DFT results

Boltzmann equation in the hybrid HSE06 run on Bi2 O6 Sr1 (P-31m) finished: ratio of the best direction's lattice thermal conductivity to the worst's at 300 K by the Boltzmann equation in HSE06 = 2.20, lattice thermal conductivity in its worst direction at 300 K by the Boltzmann equation in HSE06 = 3.48 W/(m K), mean width of the phonons, as a share of their frequency, in HSE06 at 300 K = 1.4 %, mean lattice thermal conductivity at 300 K by the Boltzmann equation in HSE06 = 6.26 W/(m K)
Boltzmann equation in the hybrid HSE06 run on CrSnAsO6 (P42nm) (remark: without scattering by spins) finished: ratio of the best direction's lattice thermal conductivity to the worst's at 300 K by the Boltzmann equation in HSE06 = 1.19, lattice thermal conductivity in its worst direction at 300 K by the Boltzmann equation in HSE06 = 27.69 W/(m K), mean lattice thermal conductivity in HSE06 at 300 K = 29.48 W/(m K)